DFT results

DFT-r2SCAN run on Ti3Mn2RuSi3 (Amm2) finished: mean Bader charge (Ti) = 1.38 e, mean Bader charge (Mn) = -0.07 e, mean Bader charge (Ru) = -1.12 e, mean Bader charge (Si) = -0.96 e
DFT-r2SCAN run on Cd4Al6MoO16 (I-43m) finished: mean Bader charge (Cd) = 1.34 e, mean Bader charge (Al) = 2.57 e, mean Bader charge (Mo) = 2.71 e, mean Bader charge (O) = -1.47 e
DFT-r2SCAN run on CaCuScSe3 (Cmcm) finished: mean Bader charge (Ca) = 1.52 e, mean Bader charge (Cu) = 0.29 e, mean Bader charge (Sc) = 1.79 e, mean Bader charge (Se) = -1.20 e
r²SCAN+rVV10 run on C10H12F4I2N2O2 (P21/c) finished: mean Bader charge (C) = 0.42 e, mean Bader charge (H) = 0.06 e, mean Bader charge (O) = -0.61 e, mean Bader charge (N) = -0.68 e, mean Bader charge (I) = 0.20 e, mean Bader charge (F) = -0.68 e
DFT-r2SCAN run on Y2RhGe2 (P4/mbm) finished: mean Bader charge (Y) = 1.58 e, mean Bader charge (Rh) = -1.04 e, mean Bader charge (Ge) = -1.05 e
DFT-r2SCAN run on langbeinite-type Rb2Cd2(SO4)3 finished: mean Bader charge (Rb) = 0.91 e, mean Bader charge (Cd) = 1.51 e, mean Bader charge (S) = 4.08 e, mean Bader charge (O) = -1.42 e
r²SCAN+U run on K3Ce2YO6 (C2/m) finished: mean Bader charge (K) = 0.81 e, mean Bader charge (Ce) = 2.02 e, mean Bader charge (Y) = 2.17 e, mean Bader charge (O) = -1.44 e
DFT-r2SCAN run on ordered Mg0.5Hg0.5O (C2/c) finished: mean Bader charge (Mg) = 1.76 e, mean Bader charge (Hg) = 0.83 e, mean Bader charge (O) = -1.30 e
r²SCAN+rVV10 run on CaAcInBr6 (P-31c) finished: mean Bader charge (Ca) = 1.56 e, mean Bader charge (In) = 0.78 e, mean Bader charge (Ac) = 2.17 e, mean Bader charge (Br) = -0.75 e
r²SCAN+rVV10 run on As16Te3 (R-3m) finished: mean Bader charge (As) = 0.02 e, mean Bader charge (Te) = -0.10 e
r²SCAN+rVV10 run on Na2CdSnSe2S2 (C2) finished: mean Bader charge (Na) = 0.86 e, mean Bader charge (Cd) = 0.92 e, mean Bader charge (Sn) = 1.45 e, mean Bader charge (Se) = -0.97 e, mean Bader charge (S) = -1.08 e
r²SCAN+rVV10 run on Ba7Al4Sb9 (Pmmn) finished: mean Bader charge (Ba) = 1.32 e, mean Bader charge (Al) = 1.59 e, mean Bader charge (Sb) = -1.74 e
r²SCAN+rVV10 run on CsGaHfCl6 (P-31c) finished: mean Bader charge (Cs) = 0.90 e, mean Bader charge (Ga) = 0.78 e, mean Bader charge (Hf) = 2.50 e, mean Bader charge (Cl) = -0.70 e
DFT-r2SCAN run on Ag3PS4 (silver orthothiophosphate) (P-43n) finished: mean Bader charge (Ag) = 0.47 e, mean Bader charge (P) = 1.45 e, mean Bader charge (S) = -0.72 e
DFT-r2SCAN run on La2PdSn4 (Amm2) finished: mean Bader charge (La) = 1.47 e, mean Bader charge (Pd) = -1.00 e, mean Bader charge (Sn) = -0.49 e
DFT-r2SCAN run on Na6PbO5 (I4mm) finished: mean Bader charge (Na) = 0.84 e, mean Bader charge (Pb) = 1.92 e, mean Bader charge (O) = -1.40 e
DFT-r2SCAN run on Ca3LaIn2 (Pmc21) finished: mean Bader charge (Ca) = 1.26 e, mean Bader charge (La) = 1.03 e, mean Bader charge (In) = -2.41 e
DFT-r2SCAN run on β-beryllium dichloride finished: mean Bader charge (Be) = 1.72 e, mean Bader charge (Cl) = -0.86 e
r²SCAN+rVV10 run on Ra5SiI5 (C2/m) finished: mean Bader charge (Ra) = 1.33 e, mean Bader charge (Si) = -2.30 e, mean Bader charge (I) = -0.87 e
DFT-r2SCAN run on La2CrNpS6 (P21/c) finished: mean Bader charge (La) = 1.95 e, mean Bader charge (Cr) = 1.41 e, mean Bader charge (Np) = 1.86 e, mean Bader charge (S) = -1.20 e
DFT-r2SCAN run on YNi5Sn2 (Immm) finished: mean Bader charge (Y) = 1.71 e, mean Bader charge (Ni) = -0.40 e, mean Bader charge (Sn) = 0.15 e
DFT-r2SCAN run on Pd2Au3 (Cmcm) finished: mean Bader charge (Pd) = 0.09 e, mean Bader charge (Au) = -0.06 e
DFT-r2SCAN run on FeTeSe (Pmn21) finished: mean Bader charge (Fe) = 0.82 e, mean Bader charge (Te) = -0.18 e, mean Bader charge (Se) = -0.64 e
r²SCAN+rVV10 run on KLi2VS4 (Ama2) finished: mean Bader charge (K) = 0.88 e, mean Bader charge (Li) = 0.88 e, mean Bader charge (V) = 1.58 e, mean Bader charge (S) = -1.05 e
DFT-r2SCAN run on Y4ScAl2 (R-3m) finished: mean Bader charge (Y) = 1.07 e, mean Bader charge (Sc) = 1.00 e, mean Bader charge (Al) = -2.64 e
DFT-r2SCAN run on CaPtGe3 (I4mm) finished: mean Bader charge (Ca) = 1.45 e, mean Bader charge (Pt) = -1.27 e, mean Bader charge (Ge) = -0.06 e
DFT-r2SCAN run on ScAuSn (P63mc) finished: mean Bader charge (Sc) = 1.59 e, mean Bader charge (Au) = -1.45 e, mean Bader charge (Sn) = -0.14 e
DFT-r2SCAN run on K2PtF6 (P-3m1) finished: mean Bader charge (K) = 0.92 e, mean Bader charge (Pt) = 2.00 e, mean Bader charge (F) = -0.64 e
r²SCAN+rVV10 run on InSbSe2 (R-3m) finished: mean Bader charge (In) = 0.69 e, mean Bader charge (Sb) = 0.89 e, mean Bader charge (Se) = -0.79 e
DFT-r2SCAN run on ScRhGa (P-62m) finished: mean Bader charge (Sc) = 1.59 e, mean Bader charge (Rh) = -1.53 e, mean Bader charge (Ga) = -0.06 e
DFT-r2SCAN run on ordered IrGa0.75Al0.25 (P4/mmm) finished: mean Bader charge (Ir) = -1.23 e, mean Bader charge (Ga) = 0.88 e, mean Bader charge (Al) = 2.28 e
DFT-r2SCAN run on Ba4GaON3 (Pbca) finished: mean Bader charge (Ba) = 1.38 e, mean Bader charge (Ga) = 1.19 e, mean Bader charge (O) = -1.48 e, mean Bader charge (N) = -1.74 e